According to DFT (r2SCAN), Bi6MgNb3O18 (P1) has a hole mass 10° off the a-axis of 1.9 m_e and a m_h* (10° from b) of 8.8 m_e.
According to DFT (r2SCAN), Hf4CuGe (I422) has a density of states at the Fermi level of 1.07 per eV per atom.
At the r2SCAN+U+rVV10 level, Cs2VI4Br2 (P-1) shows a m_e* at 8° from b of 2.4 m_e, an electron effective mass at 14° from the normal to the bc plane of 3.0 m_e and an electron mass 9° off the ab-plane normal of 11 m_e.
At the DFT (r2SCAN) level, Ti3V2Ga6 (Pmmn) shows an electron occupation of the 4p subshell per gallium atom of 2.3 and an E_F-referenced center of mass of the occupied Ga 4p partial DOS of -3.25 eV.
According to DFT (r2SCAN), TeO2 (Fdd2) has a principal EFG component V_zz at the Te site of -49.4 ×10²¹ V/m², a η of the EFG at Te of 0.50, a principal EFG component V_zz at the O site of 11.5 ×10²¹ V/m², a η of the EFG at O of 0.56, a magnitude of the O quadrupole coupling constant of 7.15 MHz and a maximum oxygen nuclear quadrupole resonance (NQR) frequency of 2.03 MHz.
At the hybrid DFT (HSE06) level, Cs2Sr2BiAs (P4mm) shows a calculated band-gap energy of 1.5 eV.
According to r2SCAN+U+rVV10, In2Cr3F8 (P-1) has an in-plane electron mass of 1.1 m_e, an electron effective mass for density of states calculations of 3.3 m_e, an effective conduction band density of states (300 K) of 1.5e+20 cm⁻³, an energy separation to the next conduction band of the same spin of 0.01 eV, a m*_DOS,h of 22 m_e and a 300 K effective density of valence-band states N_V of 2.6e+21 cm⁻³.
At the DFT (r2SCAN) level, Mg14FeSb (P-6m2) shows a heat of formation of 0.0 eV/atom.
According to hybrid DFT (HSE06), CsPbBr3 (P4/mbm) has a calculated smallest direct band-gap energy E_g,dir of 2.37 eV, a calculated band-gap energy (incl. SOC) of 1.34 eV and a calculated lowest direct energy gap with spin–orbit effects of 1.34 eV.
At the DFT (r2SCAN) level, La3ScIn12 (P4/mmm) shows an avg. Bader charge (La) of 1.22 e, an avg. Bader charge (Sc) of 1.38 e and an avg. Bader charge (In) of -0.42 e.
At the DFT (r2SCAN) level, La8Ir5Pt (I-4) shows a 11 component of the elastic stiffness tensor in Voigt notation of 112 GPa, a 12 component of the elastic stiffness tensor in Voigt notation of 48.6 GPa, a 13 component of the elastic stiffness tensor in Voigt notation of 50.0 GPa, a 33 component of the elastic stiffness tensor in Voigt notation of 113 GPa, a 44 component of the elastic stiffness tensor in Voigt notation of 13.8 GPa and a 66 component of the elastic stiffness tensor in Voigt notation of 12.8 GPa.
At the r2SCAN+rVV10 level, Nd(NO3)(SO4)·3H2O (P21/m) shows a 11 component of the elastic stiffness tensor in Voigt notation of 44.1 GPa, a 12 component of the elastic stiffness tensor in Voigt notation of 29.7 GPa, a 13 component of the elastic stiffness tensor in Voigt notation of 21.2 GPa, a 22 component of the elastic stiffness tensor in Voigt notation of 124 GPa, a 23 component of the elastic stiffness tensor in Voigt notation of 40.0 GPa and a 33 component of the elastic stiffness tensor in Voigt notation of 65.2 GPa.